DFT results

When hexagonal Sc3Pt2Ag3 [No. 189] is calculated with rev-vdW-DF2 (remark: doubtful: it includes the strain energy of another functional's geometry), the E_form is -0.74 eV/atom.
We ran HSE06+D3(BJ) on monoclinic PtSe4 [No. 14] (remark: doubtful: it includes the strain energy of another functional's geometry) and found that its E_form is -0.19 eV/atom.
We ran GGA-PBEsol on tetragonal Ag4Cu3 [No. 107] and found that its E_form is 0.07 eV/atom.
We ran GGA-PBEsol on tetragonal CaIr4Si2 [No. 136] and found that its E_form is -0.66 eV/atom.
We ran PET-OMat-S (machine-learned potential) on tetragonal CrAu8 [No. 139] and found that its E_form is 0.00 eV/atom.
When RbScGeBr6 [P312] is calculated with LDA (remark: doubtful: it includes the strain energy of another functional's geometry), the E_form is -1.64 eV/atom.
When TiWN [I41md] is calculated with r2SCAN+SOC, the E_form is -0.82 eV/atom.
When cubic TiNbMnRu [No. 216] is calculated with r²SCAN, the E_form is -0.36 eV/atom.
When La2Sc2N2O3 [Cm] is calculated with HSE, the E_form is -2.56 eV/atom.
When IrGaO4 [I41md] is calculated with r²SCAN, the E_form is -1.35 eV/atom.
We ran MS1 on VWMoRu [F-43m] (remark: doubtful: it includes the strain energy of another functional's geometry) and found that its E_form is -0.11 eV/atom.
When tetragonal MgTl2SiTe4 [No. 121] is calculated with HSE, the E_form is -0.48 eV/atom.
We ran GGA-PBEsol on TaNbO5 [Pmc21] and found that its E_form is -2.75 eV/atom.
We ran GGA-PBEsol on PbInGaO4 [Imma] and found that its E_form is -1.56 eV/atom.
When orthorhombic Ta3Mo [No. 74] is calculated with HSE (remark: doubtful: it includes the strain energy of another functional's geometry), the E_form is -0.08 eV/atom.
When trigonal HgZn3STe3 [No. 156] is calculated with GGA-PBEsol, the E_form is -0.35 eV/atom.
When rhombohedral Ca2BiSbO6 [No. 148] is calculated with r²SCAN, the E_form is -2.22 eV/atom.
We ran PET-OMAD-S (machine-learned potential) on tetragonal Mg2La3Ag [No. 123] and found that its E_form is -0.22 eV/atom.
We ran r2SCAN+rVV10 on monoclinic Hf2CoSn [No. 11] (remark: doubtful: it includes the strain energy of another functional's geometry) and found that its E_form is -0.35 eV/atom.
We ran MACE-MPA-0 (machine-learned potential) on orthorhombic SrCa2PdAl3Ge2 [No. 38] and found that its E_form is -0.59 eV/atom.
We ran r²SCAN on orthorhombic Ir4MgCd2Si [No. 38] and found that its E_form is -0.15 eV/atom.
We ran PET-OMAD-S (machine-learned potential) on orthorhombic SrCaAuZn [No. 38] and found that its E_form is -0.48 eV/atom.
When monoclinic Mg2Sn2GeO8 [No. 12] is calculated with MACE-MPA-0 (machine-learned potential), the E_form is -2.05 eV/atom.
When cubic Ca2RuH6 [No. 225] is calculated with GGA-PBEsol, the E_form is -0.67 eV/atom.